{"compound": "hexagonal ordered Hf0.25Zr0.75 (11-20)", "space_group": "P-6m2", "system": "4.8 Å thick film", "method": "SevenNet-0 (machine-learned potential)", "specific surface energy [J/m²]": 1.50}
{"compound": "monoclinic ordered Sc0.625Al0.375N", "space_group": "C2/m", "method": "HSE06", "theoretical largest Eg near the Fermi energy [eV]": 1.581, "theoretical highest occupied to lowest unoccupied eigenvalue gap [eV]": 1.581}
{"compound": "rhombohedral AlBN2 (11-20)", "space_group": "R3m", "system": "5.7 Å thick film", "method": "r2SCAN", "remark": "doubtful: the cells may differ in a second way, such as a distortion that only some of them made, so their differences needn't come from the stated change", "valence band maximum below the vacuum level [eV]": 5.48}
{"compound": "tetragonal MgO4Sn3", "space_group": "I4mm", "system": "sheet, layer number N = 1", "method": "LDA", "theoretical minimum direct energy gap [eV]": 2.505}